Task: estimate the r2SCAN result for the (1 1 0) face of intermetallic Ca$_2$Ag (space group Pnma, no. 62) (3.5 Å thick film).
Answer: average nearest-neighbor distance 3.008 angstrom, slab thickness between the outermost nuclei 3.261 angstrom and shortest interatomic contact 2.776 angstrom

Q: What does r2SCAN give for the (0 0 1) face of lanthanum iridium boride (LaIr$_4$B$_4$) (space group P4$_2$/n, no. 86) (4.0 Å thick film)?
A: The average nearest-neighbor distance is 2.131 angstrom, the slab thickness between the outermost nuclei is 2.382 angstrom and the shortest interatomic contact is 2.013 angstrom.

Q: What does HSE06 give for the (010) surface of YCuSTe (space group P21/c) (11.0 Å film)?
A: The average nearest-neighbor distance is 2.452 angstrom, the slab thickness between the outermost nuclei is 10.53 angstrom and the shortest interatomic contact is 2.272 angstrom.

Q: What does PBEsol give for the (0 1 0) face of cesium selenide (Cs$_2$Se) (space group Fdd2, no. 43) (14.4 Å thick film)?
A: The average nearest-neighbor distance is 3.474 angstrom, the slab thickness between the outermost nuclei is 12.27 angstrom and the shortest interatomic contact is 3.465 angstrom.

Q: What does r2SCAN+D3(BJ) give for a 2D sheet of magnesium vanadium iodide (Mg$_2$VI$_6$) (space group C2/m, no. 12) (1L nanosheet)?
A: The average nearest-neighbor distance is 2.886 angstrom, the vertical height h between the lowest and highest atoms is 3.362 angstrom, the lattice constant a is 4.134 angstrom and the b is 21.44 angstrom.

Task: estimate the PBEsol result for a film with its surfaces parallel to the (110) planes of barium gold antimonide (Ba$_2$AuSb) (around 12 Å in thickness, indices relative to the ordered structure's axes, outermost Sb exchanged for P).
Answer: average nearest-neighbor distance 3.282 angstrom, vertical height h between the lowest and highest atoms 8.329 angstrom and minimum distance d$_{min}$ from a substitution site to any atom in the rest of the slab 3.203 angstrom

Q: What does r2SCAN give for the (101) surface of Ta2Ru3Al (space group P4/mmm) (11.8 Å film)?
A: The average nearest-neighbor distance is 2.574 angstrom, the slab thickness between the outermost nuclei is 10.71 angstrom and the shortest interatomic contact is 2.432 angstrom.

Task: estimate the r2SCAN result for the (1 0 1) face of intermetallic VCo$_3$Ga$_2$ (space group P4/mmm, no. 123) (10.4 Å thick film).
Answer: average nearest-neighbor distance 2.386 angstrom, slab thickness between the outermost nuclei 9.577 angstrom and shortest interatomic contact 2.253 angstrom